First-principles data

PBEsol + Landauer transport predicts that Mn-for-Si substitution at the (111) twin boundary of MnP-structure NiSi (number of solute atoms per unit GB area = 0.88 nm⁻²) (remark: the same calculation in r2SCAN missed its lab check on pure metals' clean boundaries; the solute hardly binds there; the solute's site lies off the boundary plane; what a magnetic solute adds depends strongly on the functional; may not be converged) has a spin-up RA product of 3.04 fΩ m² and a spin-down RA product of 3.04 fΩ m².
HSE06 gives Sc on Hf's site next to Y on Hf's site in monoclinic HfO2 (P21/c) (charge -1, spin 1/2, about C1 symmetry, nucleus: O with 3 Hf at 2.04 to 2.18 Å, 2.7 Å from the atom with the most spin) (remark: this charge is never the stable one) a ¹⁷O hyperfine coupling (A_xx + A_yy + A_zz)/3 of -10.3 MHz, an A_dip(¹⁷O) (A∥ = A_iso + 2A_dip) of -8.95 MHz, a site spin magnetisation (Voronoi-cell integration) of 0.050 electrons, a s-projected spin magnetization within the atom's PAW sphere of 0.002 electrons and a PAW-sphere p spin population of the atom of 0.046 electrons.
r2SCAN gives Os on In's site in bixbyite In2O3 (Ia-3) (on the In site with 6 O neighbours at a mean 2.18 Å, net spin 3 μB at charge +2 and 2 μB at charge +1) (remark: such values missed their lab check) a structural relaxation energy of the q = +2 state from the atomic positions of the q = +1 state of 0.65 eV, a dimensionless Huang–Rhys coupling constant S for the defect relaxing in charge state +2 from its charge +1 geometry of 13, an effective phonon energy ħΩ in charge state +2, along the +2/+1 configuration coordinate of 43 meV and an effective phonon energy ħΩ in charge state +1, along the +2/+1 configuration coordinate of 40 meV.
r2SCAN+rVV10 predicts that the etch step (*CH2)SiF(CH3)2 + HF(g) + H2O(g) → *CH3 + H2O(g) + SiF2(CH3)2(g) (HF breaking the last Si-C back bond, with H2O as the proton's relay) on α-cristobalite SiO2(101) with 4.9 single silanols per nm² (1.63 nm² cell) has a ZPE correction to the activation energy from the adsorbed state of -0.08 eV, a ΔZPE (separated reactants → TS) of 0.11 eV, a ZPVE correction to ΔE_coads of the two molecules in the pre-reaction state of 0.19 eV and a zero-point energy correction to the reaction energy from separated reactants to separated products of 0.07 eV.
r2SCAN gives CeO2 (Fm-3m) (fluorite-type structure, in tension along [100], other stresses relaxed) (remark: run without spin, though a magnetic state lies lower at the highest stress; past the first instability in r2SCAN) a transverse strain ε_⊥ orthogonal to [010] and the load under an applied tensile strain of 7.5% of -1.5 %, a transverse strain ε_⊥ orthogonal to [010] and the load under an applied tensile strain of 10% of -1.9 %, a transverse strain ε_⊥ orthogonal to [010] and the load under an applied tensile strain of 12.5% of -2.3 %, a transverse strain ε_⊥ orthogonal to [010] and the load under an applied tensile strain of 15% of -2.6 %, a transverse strain ε_⊥ orthogonal to [010] and the load under an applied tensile strain of 17.5% of -2.8 % and a transverse strain ε_⊥ orthogonal to [010] and the load under an applied tensile strain of 20% of -3.0 %.
PBEsol gives La-doped Σ3 (111)[1-10] symmetric tilt grain boundary in bcc Mo (one solute per 0.69 nm² of boundary area) (remark: only its sign in r2SCAN was checked against measurements) a Rice-Wang embrittlement energy per solute atom, signed negative for embrittlers and positive for cohesion enhancers, solute at its lowest-energy site on either fracture surface of -3.13 eV.
r2SCAN+rVV10 on r2SCAN geometries gives cleavage on the (001) plane of Bi2O2Se (I4/mmm) (anti-ThCr2Si2-type structure, cut between atomic planes 1.81 Å apart, with Se outermost on one side and Bi on the other) (remark: not checked against measurements) a critical stress σ_c for rigid cleavage, estimated at the r²SCAN peak-stress opening of 15.9 GPa.
r2SCAN+rVV10 gives the reaction 1/2 I2(g) → I(surface) on Si(100)-p(2×2) + 8.5 I/nm², adsorbed on the bare buckled-dimer surface (1.18 nm² surface cell) (remark: this method missed its lab check on metals; a rebuilt layer, which a real surface needn't reach) an average reaction energy from zero to this coverage of -1.46 eV and a mean differential reaction energy over the coverage step from 6.8 per nm² to this coverage of 0.41 eV.
PBEsol + harmonic transition-state theory on rescaled r2SCAN geometries and vibrations predicts that B migration by the interstitial mechanism in HfC (Fm-3m) (under 1 bar each of B2H6 and H2, as if the solution stayed dilute and no compound formed) (remark: not checked against measurements) has a log₁₀[Φ/(atoms m⁻¹ s⁻¹)] at 100 °C of -19.2, a log₁₀[Φ/(atoms m⁻¹ s⁻¹)] at 400 °C of 1.7 and a log₁₀[Φ/(atoms m⁻¹ s⁻¹)] at 800 °C of 11.4.
LAK on r2SCAN geometries gives an O atom (neighbours Zn at 1.96 Å (which has 4 O), Zn at 2.02 Å (3 O), Zn at 2.09 Å (4 O), In at 2.23 Å (6 O); 2.58 Å from the defect) at interstitial H (charge -1; as H on metal; nearest metals Zn at 1.6 Å, Zn at 1.7 Å, Zn at 2.7 Å, In at 2.9 Å and Zn at 3.2 Å) in amorphous In-Zn oxide (In:Zn = 1:3) (remark: such values missed their lab check; a learned potential made the glass; usually not the lowest form at this charge; includes a lasting rearrangement of the glass) a C_Q(¹⁷O) of 2.40 MHz and a quadrupolar asymmetry of 0.57.
BEEF-vdW on rescaled rev-vdW-DF2 geometries predicts that O migration toward the Al/Rh-terminated (110) face of RhAl from just beneath it (1.3 O atoms/nm², from the lowest-energy site at a depth of 2.15–4.3 Å to the lowest-energy site within 2.15 Å below the surface) (remark: not checked against measurements) has an overall barrier height excluding zero-point energy of 0.15 eV.
r2SCAN gives AlSb (F-43m) with Mg on 3.12% of the Al sites (5.4×10²⁰ cm⁻³) (periodic array of neutral dopants, at the undoped r2SCAN+rVV10 lattice, no spin-orbit coupling) (remark: not checked against measurements) a penetration of the Fermi level into the valence band of 0.160 eV and a depth of E_F below the CB edge of 1.609 eV.
HSE06 + one-dimensional multiphonon theory predicts that N at the S position in zincblende zinc(II) sulfide (net magnetization 1 μB (q = 0), 0 μB (q = -1)) (remark: one vibration describes it poorly; other routes probably dominate; such values missed their lab check badly, and real capture can be far faster) has a direct NMP electron capture cross section, 300 K, charge state 0 of 3e-24 cm², a direct NMP electron capture cross section, 450 K, charge state 0 of 2.3e-22 cm² and a direct multiphonon rate coefficient for electron capture at room temperature into the defect with initial charge q = 0 of 7.8e-17 cm³/s.
HSE06 on r2SCAN+rVV10 geometries predicts that Ga,V co-doped antipolar orthorhombic Pbca ZrO2 with 6.25% Ga and 6.25% V on the cation sites (fully relaxed Zr28Ga2V2O64 supercell, one special quasi-random structure) (remark: not checked against measurements) has a relative energy (monoclinic phase = 0) of 92.8 meV per formula unit.
HSE06 predicts that an O atom (bonded to 2 Si at 1.62 to 1.64 Å with an angle of 150°; 2.0 Å from the defect's centre; at the Si0.5Ge0.5/SiO2 interface at the channel's lower face) at a Si dangling bond (backed by one Ge, one O and one Si) with added F (charge 0; 0.2 Å into the amorphous SiO2 from the Si0.5Ge0.5/SiO2 interface at the channel's lower face) in a stack of HfO2/SiO2 on Si0.5Ge0.5(001) strained to Si (remark: one small model of the interface; the alloy is an ordered stand-in) has a q_IAO(O) in the ground state of -0.90 e.
LC-ωPBE-D3(BJ)/SMD//B3LYP-D4 with no outer waters predicts that the aqueous conversion of [Ce(C2H4O7P2)(H2O)4]⁻ (roughly pentagonal bipyramidal, doublet, ligand bound by 3 phosphoryl O, protonated at alcohol O) to [Ce(C2H5O7P2)(OH)(H2O)4]⁻ (capped octahedral, doublet, ligand bound by 2 phosphoryl O, protonated at alcohol O and phosphoryl O) (balanced by liquid water; ligand, in any protonation state: 1-hydroxyethane-1,1-diphosphonate) (remark: not checked against measurements) has a standard-state Gibbs free energy change (25 °C) of 31.0 kJ mol⁻¹.
PBEsol ΔSCF on HSE06 geometries predicts that an O atom (bonded to 1 Ge at 1.73 Å and 1 Hf at 2.00 Å with an angle of 171°; 3.7 Å from the defect's centre; 0.8 Å into the amorphous HfO2 from the interface) at a Ge dangling bond (backed by three Ge) (charge -1; 0.2 Å into the Ge from the interface) in a stack of HfO2/Ge(001) (remark: atoms' shifts narrowly missed their lab check; one small model of the interface) has an O 1s binding energy shift with respect to the same atom without the defect of -0.28 eV, an initial-state term of ΔE_B(O 1s) relative to the same atom in the defect-free model of -0.26 eV and a ΔE_B^final(O 1s), screening term only, vs. the same atom without the defect of -0.02 eV.
HSE06+rVV10 on r2SCAN+rVV10 geometries gives one In atom on free-standing pristine monolayer 1H-WSe2, at 4% biaxial tension (where it lands, in a periodic sheet of 81 atoms) (remark: the spin state depends on the k-mesh) an absolute HOMO level on the vacuum scale, atom side of -4.10 eV and an energy of the lowest unoccupied state referenced to the atom-side vacuum level of -3.82 eV.
rev-vdW-DF2 predicts that the surface reaction cyclo[CCHCHCHCHCH](ads) → cyclo[CCCHCHCHCH](ads) + H(ads) on Ir(100) (remark: this method missed its lab check) has an E_a from the adsorbed reactant of 0.37 eV.
HSE06 gives a-InGaZnO4:Cl_i (at a site where it rests at charge -1 as a chloride ion, with Cl bonded to In at 2.58 Å, Fermi level at the conduction band minimum, against ½Cl2) (remark: a learned potential made the glass; not checked against measurements; one site in one model) an E_form, charge state -1 of -1.30 eV.
r2SCAN-D4//ωB97X-D3(BJ) predicts that the gas-phase dissociative electron attachment e⁻ + ZrCl3(hfac) → ZrCl3⁻ + hfac (hfac: hexafluoroacetylacetonato) (remark: not checked against measurements; a ground state's spin is unsure) has a thermochemical onset at 0 K of 3.77 eV.
r2SCAN+rVV10 predicts that the reaction Ga-O + HF → Ga-F + H-O of one molecule with one Ga-O bond in glassy Ga2O3 (one site picked for a low TS, d(Ga–O) = 1.79 Å, CN(attacked Ga) = 4 O, CN(leaving O) = 2 Ga, θ(Ga–O–Ga) = 103°, pre-reactive complex) (remark: a learned potential made the glass) has a Ga–O distance for the scissile bond (attacked to departing atom) of 1.82 Å, a Ga(attacked)–F(molecule) distance of 2.98 Å, a separation of the migrating hydrogen from the molecule-derived fluorine of 1.01 Å and a distance between the leaving O and the transferred H of 1.45 Å.
r2SCAN on HSE06 geometries gives Ge at the Si position adjacent to P at the Si position in β-trisilicon tetranitride (charge 0, spin 1/2, about C1 symmetry, nucleus: P with 4 N at 1.57 to 1.67 Å, part of the defect, 3.07 Å from the atom with the most spin) (remark: this charge is never the stable one; the isotropic part lacks core polarization) a ³¹P Fermi contact hyperfine constant of 170 MHz and a dipolar ³¹P hyperfine coupling T (A∥ = A_iso + 2T) of 19.6 MHz.
r2SCAN gives GaAlAs2 (P-4m2) with Cd on 3.12% of the Ga sites (3.4×10²⁰ cm⁻³) (ordered alloy, periodic array of neutral dopants, at the undoped r2SCAN lattice, no spin-orbit coupling) (remark: the same calculation in HSE06 missed its lab check) a Moss–Burstein shift from rigid-band doping of the pure host to the same hole concentration of 0.169 eV, an optical mass m_opt of the pristine host in the rigid-band approximation (RBA) at equivalent hole doping of 0.467 mₑ and an unscreened Drude plasma frequency of the pure host with equivalent rigid-band hole doping of 1.00 eV.
PBEsol on r2SCAN geometries gives La diffusion via vacancies in ruthenium monoaluminide (Pm-3m) (begun from La on an Ru site and an Ru vacancy, lowest pair configuration with La relocated to an Al site) (remark: the same calculation in r2SCAN missed its lab check; an upper bound) an activation energy of diffusion at a fixed vacancy concentration of 1.98 eV.
HSE06 (relaxed in HSE06) + transition-state theory with r2SCAN prefactors gives O_i defect in amorphous In-Ga-Zn oxide, cation ratio In:Ga:Zn = 3:2:1 (site average) (remark: a learned potential made the glass; not checked against measurements; it may sooner change its charge at some sites; a lower hop is often missed) a log10 of the lowest-barrier hop rate per second, charge -2, spare oxide ion moving on, at 100 °C of 2.2, a log10 of the lowest-barrier hop rate per second, charge -2, spare oxide ion moving on, at 250 °C of 5.2 and a log10 of the lowest-barrier hop rate per second, charge -2, spare oxide ion moving on, at 400 °C of 6.9.
r2SCAN with semicore states gives an O atom (bonded to 2 In and 1 Zn at 1.93 to 2.11 Å) in amorphous In-Zn-O with In:Zn = 5:1 (quenched structure 3, no defects) (remark: such values missed their lab check; a learned potential made the glass) a C_Q(¹⁷O) of 3.64 MHz.
RPBE predicts that Pd6/Rh(111) (minimum-energy configuration found, non-reacted with the surface) (remark: the same calculation in r2SCAN+rVV10 missed its lab check; a larger cell may hold a lower, longer shape; this method wrongly makes the bulk metal magnetic) has a ΔE per atom relative to bulk metal of 0.10 eV.
r2SCAN with semicore states gives a Zn atom (bonded to 5 O at 1.95 to 2.10 Å) in amorphous In-Ga-Zn oxide (In:Ga:Zn = 1:4:1) (defect-free, quenched sample 7) (remark: such values missed their lab check; a learned potential made the glass) a ⁶⁷Zn quadrupolar coupling constant C_Q of 15.8 MHz.
r2SCAN+rVV10 gives layered hexagonal (held flat) ZnO with Cd on 8.33% of the cation sites (clamped to the wurtzite phase's (0001) plane at -1% biaxial strain, one quasi-random Zn44Cd4O48 cell) (remark: not checked against measurements) an energy above the wurtzite film of 288.1 meV per formula unit.
B3LYP-D4/C-PCM predicts that the second transition state of aqueous Si-Si bond rupture by H2O in SiF3-SiH2OH, modelling silicon (3 further explicit waters, in pure water, associative path; at this point: Si-Si breaks) has a Si–Si(leaving group) distance of 3.358 Å and a magnitude of the imaginary frequency ν‡ of 101 cm-1.
DD-PBE0 on HSE06 geometries predicts that B at the Ga position adjacent to Cd at the Ga position in gallium(III) nitride (charge 0, spin 1/2, about C1 symmetry, nucleus: Cd with 4 N at 2.14 to 2.35 Å, part of the defect, 2.35 Å from the atom with the most spin) (remark: the isotropic part lacks core polarization) has a ¹¹¹Cd isotropic hyperfine coupling constant of 346 MHz and an axial hyperfine parameter b of ¹¹¹Cd (defined by A∥ = a + 2b) of -39.0 MHz.